DFT results

GaInCu2Te2Se2 (P1, no. 1)
functional: PET-OMAD-S (machine-learned potential)
formation energy per atom: -0.31 eV per atom

BiNa2SbSe4 (P2/m, no. 10)
functional: r2SCAN
formation energy per atom: -0.79 eV per atom

SnTiZrS6 (P3m1, no. 156)
functional: r²SCAN+rVV10
remark: doubtful: it includes the strain energy of another functional's geometry
formation energy per atom: -1.32 eV per atom

EuInAlGe2 (P3m1)
functional: PET-OMat-S (machine-learned potential)
formation energy per atom: -0.35 eV per atom